{"formula": "AlN(10-10) slab with each top Al terminated by a single OH and each top N by a single H", "case": "W atom (in F6W; bonded to 6 F, and to O of the surface) of reacted WF6 (turned into F6OW (with O from the slab, on Al)), θ = 1.08 nm⁻²", "xc": "r²SCAN ΔSCF on r²SCAN+rVV10 geometries", "remark": "its lab check passed, but had no case like this; the surface is metastable, as it has a lower form; its calibration, in a metal, may not carry over; other products may be lower; less sure, as electrons probably drifted into a level that the hole pulls down; functionals disagree widely; less sure for a transition metal in a compound", "core-level W 4f7/2 binding energy (from the vacuum level of the adsorbate-free surface, calibrated to one measured line) [eV]": 42.18}
{"formula": "Ru(0001) with one hcp-bound O atom per four top-layer Ru atoms (2×2 periodicity)", "case": "W atom (bonded to O and 4 Cl, and to O of the surface) of intact adsorbed WOCl4, θ = 0.99 nm⁻²", "xc": "RPBE ΔSCF on r²SCAN+rVV10 geometries", "remark": "its lab check passed, but had no case like this; its calibration, in a metal, may not carry over; at best metastable, as a reacted form is lower; less sure for a transition metal in a compound", "core-level W 4f7/2 binding energy (from the Fermi level, calibrated to one measured line) [eV]": 33.17}
{"formula": "uncovered (110) face of tungsten", "case": "surface W atom (bonded to 10 W, and to Cl and P of the adsorbate; 0.1 Å above the adsorbate-free surface's top heavy atom) beside reacted PCl3 (split into P (on W) and 3 × Cl (on W)), θ = 0.88 nm⁻²", "xc": "PBEsol ΔSCF on r²SCAN+rVV10 geometries", "remark": "its lab check passed, but had no case like this; other products may be lower", "core-level W 4f7/2 binding energy (from the Fermi level, calibrated to one measured line) [eV]": 31.45, "core-level W 4f7/2 binding-energy shift (relative to the substrate's own line) [eV]": 0.06}
{"formula": "α-cristobalite SiO2(101) with 4.9 single silanols per nm²", "case": "W atom (in F4HO2W; bonded to 4 F and O, and to O of the surface) of the adsorbed product of the step O-WF5* + H2O2 → O-WF4(OOH)* + HF (earlier: WF6 binds at O-H and loses F as HF), coverage 0.61 per nm²", "xc": "HSE06 ΔSCF on r²SCAN+rVV10 geometries", "remark": "its lab check passed, but had no case like this; its calibration, in a metal, may not carry over; the product may have lower forms; less sure, as electrons probably drifted into a level that the hole pulls down; functionals disagree widely; less sure for a transition metal in a compound", "core-level W 4f7/2 binding energy (from the vacuum level of the adsorbate-free surface, calibrated to one measured line) [eV]": 43.46}
{"formula": "bare Ta(110)", "case": "W atom (in C5O5W; bonded to 5 C, and to 2 Ta of the surface) of reacted W(CO)6 (split into C5O5W (on Ta) and CO (on Ta)), coverage 0.81 per nm²", "xc": "r²SCAN ΔSCF on r²SCAN+rVV10 geometries", "remark": "its lab check passed, but had no case like this; its calibration, in a metal, may not carry over; other products may be lower; less sure for a transition metal in a compound", "core-level W 4f7/2 binding energy (from the Fermi level, calibrated to one measured line) [eV]": 31.24}
{"formula": "uncovered (0001) face of cobalt", "case": "W atom (in Cl3OW; bonded to O and 3 Cl, and to 3 Co of the surface) of reacted WOCl4 (split into Cl3OW (on Co) and Cl (on Co)), θ = 1.19 nm⁻²", "xc": "RPBE ΔSCF on r²SCAN+rVV10 geometries", "remark": "its lab check passed, but had no case like this; its calibration, in a metal, may not carry over; other products may be lower; less sure for a transition metal in a compound", "core-level W 4f7/2 binding energy (from the Fermi level, calibrated to one measured line) [eV]": 32.57}
{"formula": "o-phase Hf0.5Zr0.5O2 with W(001) top and bottom electrodes", "case": "W atom (bonded to 1 N at 1.90 Å and 9 W at 2.66 to 3.40 Å; bonded to the added N; in the electrode's outer plane that the polarization points away from) at N on O's site (1.8 Å into the orthorhombic Hf0.5Zr0.5O2 from the electrode's outer plane that the polarization points away from) in a stack", "xc": "LAK ΔSCF on r²SCAN geometries", "remark": "atoms' shifts narrowly missed their lab check; one small model of the interface", "core-level W 4f7/2 binding energy (from the Fermi level, calibrated to one measured line) [eV]": 31.03, "core-level W 4f binding-energy shift (relative to the mean line inside the electrode without the defect) [eV]": 0.02}